Computed values

Crystal & Symmetry & System & Method & Remark & Result \\
\hline
amorphous In-Zn oxide (In:Zn = 5:1) & - & O atom (bonded to 4 In; 2.84 Å from the defect) at an O vacancy holding two H (charge +2; as one H on metal and a hydroxyl; the missing O was bonded to 2 In and 1 Zn; nearest metals Zn at 1.8 Å, In at 2.2 Å, In at 2.5 Å, In at 3.4 Å and In at 3.4 Å) & HSE06 on r2SCAN geometries & such values missed their lab check; a learned potential made the glass & C_Q (e²qQ/h) of ¹⁷O 2.59 MHz \\
Si$_{3}$N$_{4}$(0001) (β phase, clean surface) & - & band of the rock of CH3 bonded to N (mixed with the N-C stretch of CH2 bonded to C and N; N-C stretch of CH3 bonded to N; the 2nd highest in wavenumber of 3 such; 6 modes per cell) at the reacting site after the step Hf(NEtMe)4 → Hf(NEtMe)3* + NEtMe*, 1.5 nm² cell & r2SCAN+rVV10 & the product may have lower forms & participation of the named motion in the band 52 % \\
solid Rh(C12H21Si)(C5H11Si)2 (C12H21Si has SMILES Cc1c(C)c([Si](C)(C)C)[c-](C)c1C, C5H11Si has SMILES [CH-]=C[Si](C)(C)C) & - & molecular crystal, space group P212121, 4 formula units per primitive cell & r2SCAN-D4//rev-vdW-DF2 & the same calculation in rev-vdW-DF2 missed its lab check on differences between like compounds & sublimation energy excluding zero-point and thermal contributions 118.6 kJ/mol; heat of sublimation at 298 K (approximated as static energy − 2RT) 113.7 kJ/mol; D4 dispersion contribution to the static sublimation energy 94.2 kJ/mol \\
gaseous MnI(CO)2 & - & name: dicarbonyliodomanganese & binary-encounter-Bethe (BEB) theory on G0W0 levels//ωB97X-D3(BJ) & not checked against measurements & ionization rate constant K$_{iz}$ for Maxwellian electrons at T$_{e}$ = 2 eV 9.8e-16 m³/s; ionization rate constant K$_{iz}$ for Maxwellian electrons at T$_{e}$ = 3 eV 5.8e-15 m³/s; ionization rate constant K$_{iz}$ for Maxwellian electrons at T$_{e}$ = 5 eV 2.9e-14 m³/s; ionization rate constant K$_{iz}$ for Maxwellian electrons at T$_{e}$ = 10 eV 1.2e-13 m³/s \\
melt-quenched amorphous InGaZnO$_{4}$ (quench rate 3 K/ps) & - & O atom (bonded to 2 In and 1 Ga at 1.90 to 2.14 Å), defect-free, quenched sample 6 & LAK on r2SCAN geometries & such values missed their lab check; a learned potential made the glass & C_Q (e²qQ/h) of ¹⁷O 3.40 MHz \\
wurtzite GaN & P63mc & Mn on Ga's site next to Sc on Ga's site, charge -1, spin 5/2, about Cs symmetry, nucleus: Ga with 4 N at 1.91 to 1.96 Å, 3.21 Å from the atom with the most spin, mean of 4 alike & PBEsol on HSE06 geometries & - & e²qQ/h for ⁶⁹Ga -10.2 MHz; site spin magnetisation (Voronoi-cell integration) 0.013 electrons \\
intermediate formed when WH$_{3}$(O)Cl undergoes gas-phase ligand exchange with BH$_{3}$ to yield WH$_{4}$(O) and BH$_{2}$Cl & - & singlet, with both the old and the new bonds & ωB97X-D3(BJ) & - & relative entropy at 298 K and 1 bar (vs. separated reactants) -152.9 J/(mol K); W···B separation in the additional bonding contact between the reactants 2.36 Å; Mayer bond order of the extra tungsten–boron bond connecting the two reactant fragments 0.31; net Hirshfeld charge on the first reactant moiety 0.07 e \\
HfB$_{2}$ (hafnium diboride) & P6/mmm & migration of the Cl interstitial, in the slowest direction, within the (001) plane & RPBE + harmonic transition-state theory on rescaled r2SCAN geometries and vibrations & not checked against measurements; most of the impurity would be trapped at vacancies, so a measured diffusivity would be lower & log₁₀[D(100 °C)/(m² s⁻¹)] -21.1; log₁₀[D(400 °C)/(m² s⁻¹)] -14.8; log₁₀[D(800 °C)/(m² s⁻¹)] -11.9; activation energy for diffusion from the Arrhenius slope at 400 °C 1.04 eV; log₁₀[D₀/(m² s⁻¹)] at 400 °C -7.0 \\
α-alumina & - & Hf–Hf defect pair (Hf$_{\mathrm{Al}}$–Hf$_{\mathrm{Al}}$), charge +1, spin 1/2, about D3 symmetry, nucleus: O with 3 Al at 1.85 to 2.00 Å and 1 Hf at 2.01 Å, 2.01 Å from the atom with the most spin, mean of 6 alike & PBEsol on HSE06 geometries & the sign means little, as η is near 1 & e²qQ/h for ¹⁷O 2.29 MHz \\
vacant arsenic site near the boundary between the Al$_{2}$O$_{3}$ overlayer and gallium-terminated GaAs(001) & - & 1.7 Å into the GaAs from interface 1, the upper cation-terminated (001) face of GaAs against Al2O3, at a site bonded to 4 Ga & DFT (r2SCAN) & one site in one model; shallow levels aren't counted; the defect moves or rebonds away from this site; includes a wider rearrangement of the stack; a lower state of another sort isn't counted & equilibrium trap charge state with the Fermi level at E$_{v}$ of GaAs 1 e; stable charge state at the CBM of GaAs -3 e \\
aqueous oxidation of the Si-H bond of SiH2(CH3)-H (a cluster model of hydrogen-rich SiC or SiCO) by peracetic acid & - & 3 further explicit waters, etchant at 1 mol/L, multistep oxidation & B3LYP-D4/C-PCM & this method missed its lab check & Gibbs free energy rise ΔG (25 °C, between the two barrier-defining points of ωB97M-V) 134.2 kJ/mol \\
Si vacancy with added H near the interface of pseudomorphic Si0.5Ge0.5 on Si(001) & - & 3.4 Å into the Si from interface 1 & hybrid DFT (HSE06) & one site in one model; this method missed its lab check & isotropic hyperfine coupling constant A$_{iso}$ of the 29Si nucleus with the most spin density, charge state -2 -499.8 MHz \\
A-lanthanum oxide & - & Zr–O defect pair (Zr$_{\mathrm{La}}$–O$_{\mathrm{i}}$), charge +2, spin 1/2, about C1 symmetry, nucleus: O with 1 O at 1.33 Å, 1 Zr at 2.33 Å and 3 La at 2.57 to 2.97 Å, part of the defect and with the most spin & r2SCAN on HSE06 geometries & - & site spin magnetisation (Voronoi-cell integration) 0.421 electrons \\
bare Mo(110) & - & one impact of a neutral 50 eV Ar atom, incident along the normal, on a line that passes 0.87 Å from Mo at the top and 0.84 Å from Mo 2.1 Å below the top, slab at 0 K & RPBE on r2SCAN geometries & not checked against measurements; one trajectory, not a mean & total-energy difference, final state (relaxed slab, departed species at rest) minus initial state (undisturbed slab, free projectile) 2.79 eV \\
gaseous Co(EtCp)F & - & name: (ethylcyclopentadienyl)fluorocobalt & ωB97M-V//ωB97X-D3(BJ) & - & ΔE$_{relax}$ (anion, neutral geometry → anion geometry) -0.08 eV \\
CoSi$_{2}$ (cobalt disilicide) & Fm$\bar{3}$m & P bound to the Si vacancy & DFT (r2SCAN) & not checked against measurements & log10 of the vacancy concentration per host atom required to trap 50% of the P at 100 °C -47.1; log10 of the vacancy concentration per host atom required to trap 50% of the P at 400 °C -26.0; log10 of the vacancy concentration per host atom required to trap 50% of the P at 800 °C -16.2 \\